Computed values

We ran TASK on interstitial H atom in the vicinity of the a-Al2O3/a-InGa3Zn2O8 interface (1.3 Å inside a-InGa3Zn2O8 from interface 2, coordinated by 1 O (q = +1) or by 1 Ga and 1 In (q = -1)) (remark: one site in one model; a metastable level in HSE06; not converged with the cell's size; its depth differs with its charge; the same calculation in HSE06 missed its lab check) and found that its ε(0/-1) − E_VBM, a-InGa3Zn2O8 is 1.11 eV.
We ran HSE06 on an O vacancy with added 2 H near the interface of amorphous HfO2 on amorphous InGa3Zn2O8 (0.1 Å into the amorphous HfO2 from interface 2) (remark: one site in one model; one charge is only metastable; the glass itself may hold the carrier; the passivant doesn't stay bonded at the defect; includes a wider rearrangement of the stack; this method missed its lab check) and found that its ε(+4/+2) − E_VBM, a-InGa3Zn2O8 is 2.91 eV.